H_i in a-In-Sn-Zn-O (In:Sn:Zn = 3:1:2) by DD-PBE0 (remark: a learned potential made the glass; not checked against measurements; only 6 of 18 sites gave a value; in r2SCAN it would probably ionise first at some sites; a larger cell would probably lower r2SCAN's barrier at most sites) => standard deviation across sites of the minimum activation energy for a single hop of H from a metal to a hydroxyl, in the -1 charge state 0.33 eV
H at an O vacancy site in amorphous In Mg oxide with In and Mg in the atomic ratio 5:1 by DFT (r2SCAN) (remark: a learned potential made the glass; not checked against measurements; in r2SCAN it would probably ionise first at some sites) => standard deviation among sites of the lowest barrier to a single H jump between cations, q = +1 0.59 eV
fluorine substituting for oxygen in amorphous gallium zinc oxide with Ga:Zn = 1:1 by HSE06 (relaxed in HSE06) (remark: a learned potential made the glass; not checked against measurements; a lower hop is often missed; one hop doesn't show how mobile it is) => σ(Em,min) over sites, F single hop, q = +1 0.44 eV
Cl_O in amorphous In-Ga-Zn-O (In:Ga:Zn = 2:3:1) by DD-PBE0 (remark: a learned potential made the glass; not checked against measurements; a lower hop is often missed; one hop doesn't show how mobile it is; the sites that gave a value needn't be typical) => σ(Em,min) over sites, Cl single hop, q = +1 0.39 eV
an O vacancy holding one H in amorphous In-W oxide (In:W = 5:1) by DD-PBE0 (remark: a learned potential made the glass; not checked against measurements; in r2SCAN it would probably ionise first at some sites) => standard deviation across sites of the minimum activation energy for a single hop of H from a metal to a hydroxyl, in the +1 charge state 0.28 eV, standard deviation among sites of the lowest barrier to a single H jump between cations, q = +1 0.73 eV
V_O defect in amorphous In-Ga oxide, In/Ga = 1/5 by HSE06 (relaxed in HSE06) (remark: a learned potential made the glass; not checked against measurements; only 16 of 32 sites gave a value; in r2SCAN it would probably ionise first at most sites; a larger cell would probably lower r2SCAN's barrier at most sites) => inter-site standard deviation of the lowest single-step vacancy migration energy, charge 0 0.61 eV
H at an O vacancy site in amorphous In Sc oxide with In and Sc in the atomic ratio 5:1 by DD-PBE0 (remark: a learned potential made the glass; not checked against measurements; in r2SCAN it would probably ionise first at some sites) => standard deviation across sites of the minimum activation energy for a single hop of H from a metal to a hydroxyl, in the +1 charge state 0.30 eV
O interstitial in amorphous In-Ga-O (In:Ga = 3:1) by HSE06 (relaxed in HSE06) (remark: a learned potential made the glass; not checked against measurements; it may sooner change its charge at some sites; a lower hop is often missed) => standard deviation over sites of the lowest single-hop barrier (charge -2, the spare oxide ion moves on) 0.33 eV